We ran optB88-vdW//rev-vdW-DF2 on the reaction Ru(cod)(CO)3(g) + 10 H2(g) → Ru(s) + 3 CO(g) + 8 CH4(g) (cod: 1,5-cyclooctadiene) (remark: this method missed its lab check, putting depositions too far uphill) and found that its electronic energy of reaction is -5.64 eV, its ΔrG at 200 °C, pi = 1 bar for every gas is -5.42 eV, its ΔrG at 300 °C, pi = 1 bar for every gas is -5.62 eV and its ΔrG at 400 °C, pi = 1 bar for every gas is -5.78 eV.

When the reaction Mo(PhEt)2(g) + 22 CH3CH(CH3)OH(g) → Mo(s) + 22 CH3C(CH3)O(g) + 16 CH4(g) (PhEt: ethylbenzene) is calculated with optB88-vdW//rev-vdW-DF2 (remark: this method missed its lab check, putting depositions too far uphill), the electronic energy of reaction is -1.06 eV, the ΔrG at 200 °C, pi = 1 bar for every gas is -15.67 eV, the ΔrG at 300 °C, pi = 1 bar for every gas is -18.25 eV and the ΔrG at 400 °C, pi = 1 bar for every gas is -20.82 eV.

When the reaction RhCp(CO)2(g) + 5/2 N2H4(g) → Rh(s) + 5 HCN(g) + 2 CO(g) + 5 H2(g) is calculated with optB88-vdW//rev-vdW-DF2 (remark: this method missed its lab check, putting depositions too far uphill), the electronic energy of reaction is 6.07 eV, the ΔrG at 200 °C, pi = 1 bar for every gas is -1.15 eV, the ΔrG at 300 °C, pi = 1 bar for every gas is -2.34 eV and the ΔrG at 400 °C, pi = 1 bar for every gas is -3.55 eV.